{"formula": "trigonal Ca2SrSe3", "sg": "P-3m1, no. 164", "xc": "OFR2", "volume [Å³/atom]": 26.8}
{"formula": "rhombohedral Cd3HgSTe3", "sg": "R3m, no. 160", "xc": "OFR2", "volume [Å³/atom]": 31.9}
{"formula": "tetragonal MgBaPF", "sg": "P4/nmm, no. 129", "xc": "DFT-LDA", "volume [Å³/atom]": 20.9}
{"formula": "trigonal GaBNAs", "sg": "P3m1, no. 156", "xc": "r2SCAN meta-GGA", "volume [Å³/atom]": 12.7}
{"formula": "orthorhombic AgSrGe3", "sg": "Fmm2, no. 42", "xc": "TM", "volume [Å³/atom]": 21.3}
{"formula": "RbAgC2", "sg": "P4/mmm", "xc": "AM05", "volume [Å³/atom]": 27.2}
{"formula": "L12 Pd3Cr", "sg": "Pm-3m, no. 221", "case": "-1.5% uniaxial strain along [001]", "xc": "r2SCAN meta-GGA", "volume [Å³/atom]": 14.7}
{"formula": "rhombohedral AgPdO2", "sg": "R-3m, no. 166", "xc": "r2SCAN meta-GGA", "volume [Å³/atom]": 13.5}
{"formula": "cubic SnLa3P4", "sg": "Pm-3m, no. 221", "xc": "PET-OMAD-S (machine-learned potential)", "volume [Å³/atom]": 26.0}
{"formula": "TiPtAl5", "sg": "P4/mmm", "xc": "r2SCAN meta-GGA", "volume [Å³/atom]": 16.3}
{"formula": "rhombohedral In4Cu2Ni", "sg": "R-3m, no. 166", "case": "+2% biaxial strain in the (0001) plane", "xc": "r2SCAN meta-GGA", "volume [Å³/atom]": 19.6}
{"formula": "monoclinic TiZrTe4", "sg": "C2/m, no. 12", "xc": "rVV10", "volume [Å³/atom]": 29.7}